formula; space group; system; theory; remark; total energy with respect to the Pa-3 structure [meV atom⁻¹]
anatase-type SnO2; I41/amd; -; DFT (PBE); -; -43.75
sellaite (F2Mg); -; -; AM05; doubtful: it includes the strain energy of another functional's geometry; -61.34
fluorite IrO2; Fm-3m, #225; -; DFT-LDA; doubtful: it includes the strain energy of another functional's geometry; 368.6
HfO2; Pbcn, #60; -; DFT (r2SCAN); -; -126.6
MgO2; R-3m; -; DFT (PBE); -; 67.27
AlHO2; Pa-3, #205; relaxed from P213; PET-MAD-S 1.6 (machine-learned potential); -; 0.00
rock-salt AlAs; Fm-3m, #225; -; DFT-LDA; doubtful: it includes the strain energy of another functional's geometry; 84.50
BrCu; P63/mmc, #194; -; DFT (PBEsol); -; 14.35